According to HSE06-D3(BJ)//r2SCAN+rVV10, the reaction Ru(tmm)(CO)3 → Ru(tmm)(CO)2* + CO (Ru(tmm)(CO)3 = tricarbonyl(trimethylenemethane)ruthenium) on amorphous SiO2 with 4.1 OH per nm² (1.45 nm² cell) (remark: not checked against measurements; one patch of a glass that a learned potential made; the slab has a lower form) has a reaction energy before product desorption, relative to the separated reactants of 0.75 eV, a reaction energy to the fully separated products, referenced to the separated reactants of 0.82 eV and an energy cost of desorbing the volatile by-product of 0.08 eV.
According to r2SCAN+rVV10//rev-vdW-DF2, the reaction Ru(dmpd)2* + O* → Ru(CH3C(CH)CHC(CH2)CH3)(dmpd)* + OH* on Ru(0001) (dmpd: 2,4-dimethylpentadienyl) (remark: this method puts whole depositions too far uphill) has a ΔE_r (each adsorbed species calculated separately) of -2.84 eV.
At the r2SCAN+rVV10//rev-vdW-DF2 level, the dissociation of adsorbed SiCl₂ into adsorbed SiCl and Cl on Si-precovered Mo(110) (14.3 Si atoms per nm²) (cell cross-section 1.12 nm^2) (remark: not checked against measurements; the surface itself rearranges; the layer rearranges into a higher form than its reference, and a lower one may exist) shows a ΔE_r (each adsorbed species calculated separately) of -0.36 eV.
At the optB88-vdW//r2SCAN+rVV10 level, the reaction AlHMe2 → C2H6Al* + H* (by C-H scission, on the surface's metal atoms; AlHMe2 = hydridodimethylaluminium) on pristine TiN(100) (simulation cell cross-section 1.16 nm²) (remark: not checked against measurements) shows a reaction energy before product desorption, relative to the separated reactants of -1.16 eV.
According to r2SCAN+rVV10, the reaction Ru(dmbd)(CO)2* + H2 → RuH(CO)2(dmbd·H)* on β-Si3N4(0001) with 6.0 OH and 6.0 NH per nm², carrying the product of Ru(dmbd)(CO)3 → Ru(dmbd)(CO)2* + CO (1.50 nm² cell) (remark: not checked against measurements; the slab has a lower form) has a reaction energy from the separated reactants to the adsorbed products, with the surface annealed of -0.63 eV.
According to r2SCAN+rVV10//rev-vdW-DF2, the elementary step C₂H₄* + O* → CH₂CH* + OH* on Rh(111) (remark: not checked against measurements; the slab's lower magnetic state isn't used) has a ΔE_r (each adsorbed species calculated separately) of 0.11 eV.